Formula; Space group; Case; Theory; Remark; top zone-centre optical mode [cm^-1]
titanium monosilicide; Cmmm; -; PET-OMat-S (machine-learned potential); without LO-TO splitting; 369
ZnAs2Te; R3m; -; r2SCAN+D3(BJ); without LO-TO splitting; 262
Ti4CrMoNi2; P4/mmm; -; PET-OMat-S (machine-learned potential); without LO-TO splitting; 279
C4H9Cl2F3O3PSeSb; P21/c; cell parameters taken from C4H9Cl2F3O3PSSb; rVV10; without LO-TO splitting; 3091
C16H22Br6F2As2Sn; P-1; -; PET-MAD-S 1.6+D3(BJ) (machine-learned potential); without LO-TO splitting; 3198
ZrPt2; Immm; -; HSE06; without LO-TO splitting; 165
HfVSi; P-62m; -; PET-OMat-S (machine-learned potential); without LO-TO splitting; 446
Cd2Hg5S4Se3; R3m; -; Stillinger-Weber (force field); without LO-TO splitting; 357
K4AuH3; Fmmm; -; SevenNet-0 (machine-learned potential); without LO-TO splitting; 581
HfTi3WC5; R3m; -; PET-OMat-S (machine-learned potential); without LO-TO splitting; 703
Ge2CdS2Te; P-3m1; -; MACE-MPA-0 (machine-learned potential); without LO-TO splitting; 227
SrPd2In; P63/mmc; -; SevenNet-l3i5 (machine-learned potential); without LO-TO splitting; 151
YSc2GaN4; Cm; -; PBEsol; without LO-TO splitting; 622
Ca2HgO3; P-3m1; -; MACE-MPA-0 (machine-learned potential); without LO-TO splitting; 445
Co5Ge3; Cmmm; -; PET-OMat-S (machine-learned potential); without LO-TO splitting; 325
Hf2Zr2TiS10; R3m; -; MACE-MPA-0 (machine-learned potential); without LO-TO splitting; 335